Calculated properties

a-In-Ga-O (cation ratio In:Ga = 1:2), O atom (bonded to 1 In and 2 Ga; 2.34 Å from the defect) at an O vacancy holding two H (charge +2; as one H on metal and a hydroxyl; the missing O was bonded to 1 In and 2 Ga; nearest metals Ga at 1.9 Å, In at 2.2 Å, Ga at 2.5 Å, Ga at 2.8 Å and Ga at 3.6 Å) / r2SCAN (remark: such values missed their lab check; a learned potential made the glass) / C_Q(¹⁷O): 5.59 MHz / EFG asymmetry parameter η: 0.79
wurtzite AlN in #186, Hf_{Al}–Vac_{N}, in its lowest form at each charge / DD-r²SCAN (remark: not checked against measurements) / trace of the relaxation volume tensor for q = -1, E_F at the VBM: 7.1 Å³ / relaxation volume at charge -1, Fermi level at the bottom of the conduction band: 0.1 Å³ / gradient of formation energy against tensile biaxial strain, (001) plane, charge -1, p-type limit (E_F at VBM): -246 meV/% / dE_f/dε for uniaxial stress ∥ [100] (ε > 0 in tension, q = -1, E_F = E_VBM, min. over orientations): -126 meV/% / maximum strain derivative of the defect formation energy over orientations, uniaxial tension along [100], charge state -1, Fermi level at the VBM: -69 meV/%
SiIN(CH3)2(ads) → SiN(CH3)2(ads) + I(ads) on Si-terminated Mo5Si3(110) / rev-vdW-DF2 / length of the breaking Si-I bond in the transition state: 2.89 angstrom / TS imaginary mode frequency with a frozen slab (absolute value): 45 cm-1 / net charge on the adsorbate at the saddle point (Bader partitioning): -0.22 e / zero-point vibrational energy correction to the forward reaction barrier: 0.00 eV
surface reaction Al(C2H5)F2_ads → Al(C2H5)F_ads + F_ads on RuAl(110), Al/Ru termination / harmonic transition-state theory on optB88-vdW//rev-vdW-DF2 (remark: the same calculation in rev-vdW-DF2 missed its lab check on barriers) / log10(k_f/s⁻¹) at 200 °C: 7.8 / log10(k_f/s⁻¹) at 300 °C: 8.7 / log10(k_f/s⁻¹) at 400 °C: 9.4 / log10 of the reverse rate coefficient in s⁻¹ per surface site at 300 °C, for unit coverages of the reacting species: 12.4 / log10 of the reaction probability per gas-surface collision at 300 °C: 0.0
monoclinic HfO2 in P21/c, C on O's site next to La on Hf's site, on the O site with 4 Hf neighbours at a mean 2.20 Å, net spin 1 μB at charge -2 and 0 μB at charge -3, in a metastable form at charge -3 / HSE06 (remark: the pair isn't bound at some charges; such barriers missed their lab check, and real ones can be far lower) / classical electron trapping barrier from configuration-coordinate potential energy curves, defect charge -2 before capture: 0.20 eV / E_b (Marcus), electron capture, q = -2: 0.18 eV
α-cristobalite SiO2(101) surface with 4.9 single silanol groups per nm², band of the umbrella of CH3 bonded to Si (3 modes per cell) at the reacting site before the step O-SiMe3* + BCl3 → O-BCl2* + SiMe3Cl (earlier: SiMe3(NMe2) binds at O-H and loses NMe2 as HNMe2), 1.6 nm² cell / r²SCAN+rVV10 (remark: not checked against measurements) / out-of-plane IR intensity per cell: 19 km/mol
interstitial H in amorphous In-Mg oxide (In:Mg = 5:1), 145-atom sample no. 4, Fermi level at the conduction band minimum, against ½H2 / DD-PBE0 (remark: a learned potential made the glass; the activation energy is too high, to judge by measurements on In-Ga-Zn oxides) / formation plus migration energy for long-range diffusion, from the lowest-energy site, charge state +1: 0.25 eV
LiF(100), ligand transfer F* + CH3COOH → CH3COO* + HF, which hands CH3COO to a top Li atom (originally bonded to 5 F), 1.18 nm² cell / r²SCAN+rVV10 / ZPE contribution to the adsorption energy of the unreacted adsorbed state: 0.04 eV
a-In-Zn-O (cation ratio In:Zn = 1:3), O atom (bonded to 1 In and 3 Zn; to 1 In and 2 Zn without the defect; 2.74 Å from the defect) at an O vacancy (charge 0; the missing O was bonded to 4 Zn; nearest metals Zn at 1.6 Å, Zn at 1.8 Å, Zn at 1.9 Å, Zn at 2.1 Å and Zn at 3.5 Å) / r2SCAN (remark: not checked against measurements; a learned potential made the glass; with the core hole its sign may differ) / initial-state chemical shift of the O 1s binding energy from its mean in the defect-free film: -0.11 eV / initial-state O 1s core-level shift (CLS) from the same atom's binding energy in the pristine structure: 0.14 eV
Si2CN4 in #41, Rh_{C} center / HSE06 / nearest-neighbor Rh-N distance (charge state +1): 1.66 angstrom / off-center distance of the Rh dopant, charge state +1: 0.87 angstrom / nearest-neighbor Rh-N distance (charge state 0): 1.73 angstrom / off-center distance of the Rh dopant, charge state 0: 1.04 angstrom / nearest-neighbor Rh-N distance (charge state -1): 1.75 angstrom / off-center distance of the Rh dopant, charge state -1: 1.23 angstrom
4H-SiC, P_{Si}–O_{i}, 4H polytype, charge -1, Cs symmetry, local vibrational mode: the highest of 5, mostly of atoms other than the defect's O and P, in a phonon gap / r2SCAN (remark: its lab check passed, but had no case like this) / ¹²C→¹³C isotope shift of the harmonic frequency for one C atom 1.91 Å from the defect's P: -16.3 cm-1
amorphous In-Ga-Zn oxide (In:Ga:Zn = 1:3:2), O atom (bonded to 2 Ga and 1 Zn; 2.04 Å from the defect) at interstitial H (charge +1; as a hydroxyl; nearest metals Ga at 2.3 Å, Ga at 2.4 Å, Zn at 2.5 Å, Zn at 2.9 Å and Ga at 3.1 Å) / LAK on r²SCAN geometries (remark: such values missed their lab check; a learned potential made the glass; includes a lasting rearrangement of the glass) / C_Q(¹⁷O): 4.38 MHz
diamond cubic Si, Bi_{Si}–Zn_{Si}, charge 0, spin 1/2, about Cs symmetry, nucleus: Si with 4 Si at 2.35 to 2.36 Å, 3.76 Å from the atom with the most spin / PBEsol on HSE06 geometries (remark: probably depends on the cell's size; the isotropic part lacks core polarization) / ²⁹Si isotropic hyperfine coupling constant: -8.49 MHz / silicon-29 dipolar hyperfine coupling constant (A∥ − A_iso)/2: -3.61 MHz
hexagonal GeO2, P_{Ge}–Y_{Ge}, charge 0 / r2SCAN (remark: such values missed their lab check) / initial-state O 1s core-level binding energy shift relative to the pristine crystal for an atom 0.8 Å from the defect center: -0.44 eV / initial-state O 1s core-level binding energy shift relative to the pristine crystal for an atom 2.1 Å from the defect center: 0.84 eV / initial-state O 1s core-level binding-energy shift relative to the perfect crystal (single atom 2.7 Å from the defect center, lower value of the 2 inequivalent sites at that distance): -1.45 eV / initial-state ΔE_B(O 1s) w.r.t. perfect crystal (one atom at r = 2.7 Å from defect center, higher-valued of 2 site types at this r): 0.94 eV / initial-state O 1s core-level binding energy shift relative to the pristine crystal for an atom 2.8 Å from the defect center: 0.39 eV / initial-state O 1s core-level binding energy shift relative to the pristine crystal for an atom 2.9 Å from the defect center: -1.54 eV
monoclinic ZrO2 in #14, Ge_{Zr}–Vac_{O}, charge -1, spin 1/2, on the O site with 3 Zr at a mean 2.09 Å, about C1 symmetry, nucleus: O with 1 Ge at 1.88 Å and 2 Zr at 2.05 to 2.16 Å, 1.88 Å from the atom with the most spin / PBEsol on HSE06 geometries / isotropic hyperfine interaction with the oxygen-17 nucleus: -15.5 MHz / ¹⁷O dipolar hyperfine coupling T (A∥ = a_iso + 2T): -5.17 MHz / e²qQ/h for ¹⁷O: -3.17 MHz / spin density integrated over the atom's Voronoi cell: 0.036 electrons
aqueous conversion of [Co(C3H4N2)2(OH)(H2O)3]⁺ (octahedral, quartet, ligand bound by 2 ring N, protonated at ring N ×2) to [Co(C3H3N2)(C3H4N2)(H2O)4]⁺ (octahedral, quartet, ligand bound by 2 ring N, protonated at ring N), balanced by liquid water; ligand, in any protonation state: pyrazole / PBE0-D3(BJ)/SMD//B3LYP-D4 with no outer waters (remark: not checked against measurements) / Gibbs energy change under standard-state conditions at 25 °C: -4.3 kJ/mol